First-principles data

Task: estimate the r2SCAN+rVV10 result for the band of the O-H stretch of OH bonded to Si (2 modes per cell) at the reacting site before the step O-H* + HfCl4 → O-HfCl3* + HCl on (101) face of α-cristobalite SiO2 bearing 2.4 –OSi(CH3)3 and 2.4 –OH groups per square nanometer (1.6 nm² surface cell) (remark: such values missed their lab check in r2SCAN+rVV10; one of several forms of this termination).
Answer: harmonic wavenumber of the lowest mode in the band 3788 cm⁻¹ and harmonic wavenumber of the highest mode in the band 3801 cm⁻¹